Computed values

We ran HISS on silicon dangling bond with two Si neighbors and one O neighbor, near the interface between Si(001) and Al2O3 (0.6 Å into the Si from interface 2, the lower (001) face of Si against Al2O3, total charge 0, reaction: Si• + HF → Si-F + H) (remark: one path at one site in one model; the released atom ends up bonded, not free; an end point may not be fully relaxed; not checked against measurements) and found that its energy change from the isolated neutral dangling bond and gaseous HF to the final state is -0.82 eV.